First-principles data

LDA on r2SCAN+rVV10 geometries run on a vacancy of O at the 180° domain wall on (21-30) in wurtzite ZnO, an IDB* with a kink every 2½ cells, whose step moves those kinks, charge +2, one defect per 89 Å² of wall (remark: not checked against measurements) finished: clean-wall barrier for an equal wall area = 0.524 eV
r2SCAN on r2SCAN+rVV10 geometries run on Bi in place of Ba at the 180° domain wall on (100) in tetragonal BaTiO3, with a and b clamped to SrTiO3, charge +1, defect at (0, 0, 0) of the non-polar parent's cell, one defect per 65 Å² of wall, wall moving held flat (remark: not checked against measurements) finished: clean-wall barrier for an equal wall area = 0.312 eV
r2SCAN+rVV10 run on Fe in place of Ti paired with a vacancy of O at the head-to-tail 90° domain wall on (101) in tetragonal PbTiO3, charge +1, defect at (0.5, 0.5, 0.5) and (0.5, 0.5, 0) of the non-polar parent's cell, one defect per 89 Å² of wall (remark: not checked against measurements; a lower bound) finished: clean-wall barrier for an equal wall area = 0.043 eV
PBEsol on r2SCAN+rVV10 geometries run on substitutional aluminum at the Hf site in the 180° polarization domain wall lying on (010) in Pca2_1 HfO2, with the tetragonal pattern reversed and the polar layers in register, which is locally Pbca, charge -1, defect at (0, 0, 0) of the non-polar parent's cell, one defect per 53 Å² of wall, wall moving with oxygen staying in its cation tetrahedron (remark: not checked against measurements) finished: clean-wall barrier for an equal wall area = 1.937 eV
PBEsol on r2SCAN+rVV10 geometries run on substitutional aluminum at the Hf site in the 180° polarization domain wall lying on (010) in Pca2_1 Hf0.5Zr0.5O2, with the tetragonal pattern kept and the polar layers in register, cations ordered in planes that alternate along c, at +1% biaxial strain across the polar axis, charge -1, defect at (0, 0, 0) of the non-polar parent's cell, one defect per 53 Å² of wall, wall moving with oxygen staying in its cation tetrahedron (remark: not checked against measurements) finished: clean-wall barrier for an equal wall area = 0.179 eV
HSE06 on r2SCAN+rVV10 geometries run on proton bound to O at the 180° domain wall on (100) in tetragonal BaTiO3, epitaxially strained to SrTiO3 (a and b fixed), charge state q = +1, defect at fractional coordinates (0.5, 0, 0.5) of the non-polar parent cell, one defect per 65 Å² of wall, planar wall motion (remark: not checked against measurements; may not be converged with the cell's length) finished: clean-wall barrier for an equal wall area = 0.413 eV
LDA on r2SCAN+rVV10 geometries run on O vacancy at the 180° domain wall on (010) in polar orthorhombic (Pca2₁) Hf0.5Zr0.5O2, Pbca-like wall with tetragonal mode reversed and polar layers in registry, layered cation order along c, q = +2, defect at (0.25, 0.25, 0.25) in the nonpolar parent cell, 4-fold coordinated O site, one defect per 53 Å² of wall, wall motion with O passing through the cation plane (remark: not checked against measurements) finished: clean-wall barrier for an equal wall area = 0.766 eV
r2SCAN on r2SCAN+rVV10 geometries run on proton bound to O at the 180° domain wall on (11-20) in R3c LiTaO3, Y-wall, charge state +1, defect site (0.625, 0.875, 0.25) in rhombohedral coordinates of the non-polar reference structure, 81 Å² wall area per defect (remark: not checked against measurements) finished: clean-wall barrier for an equal wall area = 0.116 eV
r2SCAN+rVV10 run on Ca dopant on the Al sublattice at the (11-20)-plane 180° domain wall in wurtzite AlN, armchair-type IDB, defect with net charge -1e, defect coverage of one per 107 Å², planar wall displacement (remark: not checked against measurements) finished: clean-wall barrier for an equal wall area = 2.042 eV
r2SCAN+rVV10 run on N in place of O at the 180° domain wall on (100) in polar orthorhombic (Pca21) HfO2, with the tetragonal pattern kept and the polar layers in register, charge -1, defect at (0.25, 0.25, 0.25) of the non-polar parent's cell, 4-fold O site, one defect per 51 Å² of wall, wall moving with oxygen staying in its cation tetrahedron (remark: not checked against measurements; depends on the cell's width) finished: clean-wall barrier for an equal wall area = 0.308 eV
r2SCAN+rVV10 run on Y substituting for Hf at a (011)-oriented head-to-tail 90° domain wall in ferroelectric orthorhombic HfO2 (Pca21), b↔c twin (a,c,b), q = -1, defect at (0, 0, 0) of nonpolar parent cell, DW area 74 Å²/defect, O stays in its cation tetrahedron on DW motion (remark: not checked against measurements) finished: clean-wall barrier for an equal wall area = 0.069 eV
LDA on r2SCAN+rVV10 geometries run on wurtzite AlN, 180° DW, (10-10) wall plane, V_N at the wall, zigzag polarity inversion boundary (IDB*), +4% biaxial strain normal to [0001], defect charge +1 e, one defect for every 94 Å² of boundary, boundary forced to advance as a plane (remark: not checked against measurements) finished: clean-wall barrier for an equal wall area = 1.817 eV
r2SCAN+rVV10 run on substitutional F on the O site at the (101)-oriented head-to-tail 90° domain wall of tetragonal PbTiO3, defect at (0, 0.5, 0.5) in the nonpolar prototype cell, charge +1, areal density on the wall of 1 per 89 Å² (remark: not checked against measurements; a lower bound) finished: clean-wall barrier for an equal wall area = 0.043 eV
r2SCAN on r2SCAN+rVV10 geometries run on Ti in place of Zn at the 180° domain wall on (21-30) in wurtzite ZnO, an IDB* with a kink every 2½ cells, whose step moves those kinks, charge +2, one defect per 89 Å² of wall (remark: not checked against measurements) finished: clean-wall barrier for an equal wall area = 0.486 eV
HSE06 on r2SCAN+rVV10 geometries run on Mg dopant on the Al sublattice at the (10-10)-plane 180° domain wall in wurtzite AlN, zigzag polarity inversion boundary (IDB*), +4% biaxial strain normal to [0001], defect charge -1 e, one defect for every 94 Å² of boundary, boundary forced to advance as a plane (remark: not checked against measurements) finished: clean-wall barrier for an equal wall area = 1.975 eV
r2SCAN on r2SCAN+rVV10 geometries run on substitutional nitrogen at the O site in the 180° polarization domain wall lying on (100) in Pca2_1 Hf0.5Zr0.5O2, with the tetragonal pattern reversed and the polar layers in register, cations ordered in planes that alternate along c, charge -1, defect at (0.25, 0.75, 0.25) of the non-polar parent's cell, 3-fold O site, one defect per 51 Å² of wall, wall moving with oxygen crossing the cation plane (remark: not checked against measurements) finished: clean-wall barrier for an equal wall area = 0.105 eV